Compound, Symmetry, Case, Theory, Remark, Result
TbAl3Cl12, P3112, "(10-12) facet, Cl termination above 2 Cl and, on the other side, Cl termination above Cl and 2 Cl", r²SCAN+rVV10, -, average surface energy of the two slab faces 0.21 J m-2; E_SS − E_V (filled surface states) 1.03 eV; unoccupied surface-state position below the conduction band edge 0.61 eV; directionally averaged mean tensile surface stress f 0.0 N/m
SrZrO3, Pnma, interstitial O, r²SCAN with HSE06 band edges, -, emission FWHM at room temperature for electron capture in charge state -1 0.88 eV
YAgTe2, P-421m, "missing Ag atom (V_Ag), in the growth environment that most promotes this defect", r²SCAN+rVV10 with HSE06 band edges, -, energy of defect formation with the Fermi level at the gap centre 0.06 eV
SrSn4, Cmcm, "(001) facet, Sn termination above Sn and SrSn", r2SCAN, -, work function 4.06 eV
BaBi2B4O10, P21/c, "missing O atom (V_O), 4e position (0.44, 0.12, 0.41), grown under conditions most conducive to this defect", r²SCAN with HSE06 band edges, further charges may be stable, energy of defect formation with the Fermi level at the gap centre 1.57 eV
Sr2ScSbO6, P21/c, "O vacancy, site 4e at 0.31 0.23 0.03, in the growth that favours it most", r²SCAN with HSE06 band edges, further charges may be stable, energy of defect formation with the Fermi level at the gap centre 1.44 eV
Sr6Se5S, C2/m, "(010) surface, ending in Sr2Se2 over Sr2SeS", r²SCAN+rVV10, -, E_SS − E_V (filled surface states) 0.63 eV; tensile surface stress τ averaged over in-plane directions 0.6 N/m
Ca10Al6Ge9, R-3m, "neutral missing Ge atom (V_Ge), Wyckoff site 18h, x = 0.11, y = 0.89, z = 0.4, germanium-rich growth", r2SCAN, -, ΔM_net 0.0 Bohr magnetons
Mn2SnS4, Cmmm, "(110) surface, ending in half a plane of MnSn over 2 S, from the bulk band edges", HSE06, -, conduction band minimum below the vacuum level 4.79 eV
CdGa4As4S, R3m, "antisite S on the As sublattice (S_As), Wyckoff 3a (0, 0, 0.05), at the chemical potential limit that most favors the defect", r²SCAN with HSE06 band edges, -, energy of defect formation with the Fermi level at the gap centre 0.25 eV
YZn3N3, P63/mmc, "H interstitial (H_i), in the growth environment that most promotes this defect", r²SCAN with HSE06 band edges, -, ΔE_f(q = +1) with the Fermi energy at the VBM -0.06 eV; ΔE_f(q = 0) with the Fermi energy at the VBM 1.78 eV; ΔE_f(q = -1) with the Fermi energy at the VBM 3.98 eV
InGa2N3, Cmc21, interstitial H, r²SCAN with HSE06 band edges, -, (0/+) thermodynamic transition level above the valence band edge 2.15 eV; (0/+) thermodynamic transition level below the conduction band edge 0.02 eV